DFT results

compound; case; method; remark; ΔBE(Ga 2p3/2) vs. the substrate peak [eV]
bare amorphous InGaZnO4; "surface Ga atom (bonded to 4 O, and to N of the adsorbate; 2.0 Å below the adsorbate-free surface's top heavy atom) beside intact adsorbed Sn(NMe2)4, coverage 0.86 per nm²"; PBEsol ΔSCF on r²SCAN+rVV10 geometries; "its lab check passed, but had no case like this; one small patch, and a learned potential made the glass"; 0.15